With r²SCAN+rVV10, we obtain for the band of the rock of CH3 bonded to Si (mixed with the bend of OH bonded to Si; antisymmetric Si-C stretch of CH3 bonded to Si; the highest in wavenumber of 3 such; 14 modes per cell) on α-cristobalite SiO2(101) with 2.4 OSiMe3 and 2.4 OH per nm² (1.6 nm² cell) (remark: such values missed their lab check in r2SCAN+rVV10; one of several forms of this termination) a harmonic wavenumber (intensity-weighted mean) of 859 cm-1 and a harmonic wavenumber with D in place of H of 752 cm-1. With RPBE at r²SCAN's lattice, we obtain for a substitutional platinum impurity next to interstitial oxygen (Pt_{Si}–O_{i}) in Si (charge 0, Cs symmetry, local vibrational mode: the 2nd highest of 2, mostly of atoms other than the defect's O) a harmonic wavenumber (64-site cell, one k-point) of 569 cm-1. Calculations on the band of the Al-O stretch of OH bonded to two Al (one mode per cell) at the reacting site after the step O-H* + MoCl5 → O-MoCl4* + HCl on hydroxylated α-Al2O3(0001) (15.3 bridging OH/nm²) (slab model with a cell area of 1.4 nm²) with rev-vdW-DF2 (remark: such values missed their lab check in r2SCAN+rVV10; the product may have lower forms; less sure, as it couples to atoms that were held) yield a harmonic wavenumber of 699 cm-1.